Calculated properties

| Formula | Functional | Remark | Result |
|---|---|---|---|
| AlN(0001) with a ZrOs2 overlayer | DFT-r2SCAN | - | interfacial energy γ 1.59 J/m^2 |
| cubic ThTe(110)/triclinic Mg2V2O7(001) interface | r2SCAN+rVV10 | this method failed a lab check: work of separation | work of separation 1.98 J/m^2 |
| Si(100) with a Pt2Si overlayer, with interfacial Hf | DFT-r2SCAN | - | interfacial energy γ 0.47 J/m^2 |
| cubic Si(110)/cubic Sc2O3(110) | r2SCAN+rVV10 with HSE06 band edges | - | valence-band offset (Si minus Sc2O3) 3.55 eV; conduction-band offset (Si minus Sc2O3) -1.02 eV |
| cubic TiC(100)/monoclinic La2SiO5(010) contact | r2SCAN+rVV10 with HSE06 band edges | this method failed a lab check: a barrier's change between two metals on one substrate | electron injection barrier 2.62 eV; hole injection barrier 3.62 eV |
| Ge(111) with a Na overlayer | r2SCAN with HSE06 band edges | - | electron injection barrier 0.68 eV; hole injection barrier -0.03 eV |
| rhombohedral La4Ti3O12(0001)/rhombohedral Te4O9(0001) interface | r2SCAN+rVV10 | - | work of separation 0.93 J/m^2; closest atomic contact across the interface 2.65 angstrom; potential step due to the interface dipole -0.92 eV |
| Zn(0001) on CoSi2(110) (fluorite structure) | r2SCAN+rVV10 | - | work of separation 2.15 J/m^2; W_adh (upper limit 2 × metal surface energy) 1.15 J/m^2; θc 0 deg; equilibrium interfacial distance d0 1.99 angstrom |